First-principles data

Compound & Space group & Case & Method & Remark & Total spin magnetic moment of the cell [μ_B] & Largest atomic spin magnetic moment [μ_B] \\
\hline
W$_2$Mo$_2$S$_7$Te & P3m1, No. 156 & As dopant on a S site (site 5 of 7), 1 out of 21 & rVV10 & doubtful & 0.250 & 0.035 \\
tetragonal bismuth oxide iodide & P4/nmm, No. 129 & Sn dopant on a Bi site, 1 out of 8 & r2SCAN+D3(BJ) & - & 1 & 0.267 \\
InAlO$_2$ & P6$_3$/mmc, No. 194 & Pt dopant on an In site, 1 out of 8 & PBE & doubtful & 0.202 & 0.024 \\
CdB$_2$HfO$_6$ & R$\bar{3}$, No. 148 & Ag dopant on a Cd site, 1 out of 4 & PBEsol & - & 1 & 0.436 \\
InGa$_3$Se$_3$S & P3m1, No. 156 & Sn dopant on a Ga site (next to 1 Ga and 3 S), 1 out of 12 & LDA & doubtful & 0.001 & 0.000 \\
Al$_4$TeSe$_2$S & P3m1, No. 156 & Sn dopant on an Al site (site 4 of 4), doped with 6.25% tin, biaxially strained by +0.75% in the ordered crystal's own (0001) plane & PBE+D3(BJ) & doubtful & 0.110 & 0.010 \\
lithium cuprate & Immm, No. 71 & neutral Li antisite on the Cu site, 25-atom supercell & PBE & - & 2.981 & 0.466 \\
cubic potassium manganese fluoride & - & Cu dopant on a Mn site, 14.3% Cu doping & PBE & not the ground state & 29 & 4.391 \\